First-principles data

Within PBE0@PBE, a 2D sheet of W2S3Se (uniaxially strained by +1.5% along a shortest lattice vector) is found to have a calculated band gap E_g of 3.02 eV. Experiment gives Zn0.6Mg0.4O (alloy, wurtzite, P63mc) an optical gap of 4.35 eV (film, 298 K, direct-gap plot, excitonic edge, barrier layer, optical transmittance). Within vdW-DF-cx, Zn3Mg2O5 [#160] (+2.4% (0001) biaxial strain, out-of-plane dimension fixed) is found to have a calculated band gap E_g of 1.19 eV. Within DFT (PBEsol), TiNb3O8 [#10] (ε = +1.5% along [001], all other strain components zero) is found to have a calculated band gap E_g of 0.00 eV. Within DFT (PBE), Pd2Ni2GeSi3 [Pm] (-1.5% uniaxial strain along [001]) is found to have a calculated band gap E_g of 0.00 eV. Within r²SCAN+D3(BJ)+SOC, MoTiN2 [#187] (same cell size and shape as ZrMoN2) is found to have a calculated band gap E_g of 0.00 eV. Experiment gives Os2Si3 (Pbcn) a band gap of 2.3 eV (direct, approximate). Within PBE0@PBE, Os2Si3 [Pbcn] is found to have a calculated band gap E_g of 2.16 eV. Within HSE06@PBE, In2SeS [Pm] is found to have a calculated band gap E_g of 1.15 eV. Within DFT-LDA, Al2AsSb [P3m1] is found to have a calculated band gap E_g of 0.21 eV. Within HSE06@PBE, CaH2GeO4 [I-42d] is found to have a calculated band gap E_g of 6.20 eV. NaS (sodium disulfide) [#194] (external pressure of 6 GPa) was studied in HSE06@PBE, where its calculated band gap E_g equals 2.46 eV. Within HSE06@PBE, GeCO4 [P21] is found to have a calculated band gap E_g of 5.54 eV. Ti7CN6 [R-3m] (+2.4% uniaxial strain along [0001]) was studied in DFT (PBE), where its calculated band gap E_g equals 0.00 eV.